{"formula": "Hf3NbCN2", "sg": "I4mm", "case": "W substituting for Hf (4-fold site), 1 of 15 replaced", "xc": "hybrid DFT (HSE06)", "electronic density of states near the Fermi level (within about 0.4 eV) [states/eV per atom]": 0.314}
{"formula": "(100) CaNi2Cu4 surface", "sg": "I4/mmm", "case": "slab thickness = 9.3 Å", "xc": "DFT (r2SCAN)", "electronic density of states near the Fermi level (within about 0.2 eV) [states/eV per atom]": 0.638}
{"formula": "Sn7ZnO8", "sg": "Amm2", "case": "Pb substituting for Sn (site 2 of 5), 1 of 14 replaced", "xc": "MACE-MPA-0+D3(BJ) (machine-learned potential)", "substitution energy [eV]": 0.32}
{"formula": "Cd2Zn2SSe3", "sg": "Amm2", "case": "Hg substituting for Cd, 1 of 8 replaced", "xc": "DFT (r2SCAN)", "substitution energy [eV]": 1.07}
{"formula": "Mg2La3Ag", "sg": "P4/mmm", "case": "Cu substituting for Ag, 1 of 4 replaced", "xc": "r2SCAN+SOC", "electronic density of states near the Fermi level (within about 0.4 eV) [states/eV per atom]": 0.991}
{"formula": "Ge9Si5", "sg": "Imm2", "case": "Al substituting for Ge (site 1 of 9), 1 in 18", "xc": "SevenNet-l3i5 (machine-learned potential)", "substitution energy [eV]": 0.22}
{"formula": "(100) GdAu2Si2 surface", "sg": "I4/mmm", "case": "slab thickness = 4.2 Å", "xc": "DFT-PBEsol", "γ_surf [J/m2]": 1.26}
{"formula": "(010) NaLiTe surface", "sg": "Pnma", "case": "slab thickness = 4.6 Å", "xc": "DFT (r2SCAN)", "conduction band minimum below the vacuum level [eV]": 1.91}
{"formula": "Cu2HgSnS2Te2", "sg": "Fmm2", "case": "In substituting for Hg, 1 of 4 replaced", "xc": "BEEF-vdW", "electronic density of states near the Fermi level (within about 0.4 eV) [states/eV per atom]": 0.200}
{"formula": "Co2PtNi", "sg": "I4/mmm", "case": "neutral Pt on the Co site, 36-atom supercell", "xc": "r2SCAN+rVV10", "electronic density of states near the Fermi level (within about 0.4 eV) [states/eV per atom]": 0.800, "spin polarization ratio near the Fermi energy [%]": -64.32, "total spin magnetic moment of the cell [Bohr magnetons]": 44.07, "maximum atom-resolved spin moment [Bohr magnetons]": 2.094}
{"formula": "Sr8N4O", "sg": "F-43m", "xc": "rSCAN", "remark": "doubtful: it includes the strain energy of another functional's geometry", "formation energy from the elements [eV/atom]": -1.00}
{"formula": "Hf4GaGeB2", "sg": "Amm2", "xc": "optPBE-vdW", "electronic density of states near the Fermi level (within about 0.4 eV) [states/eV per atom]": 0.569}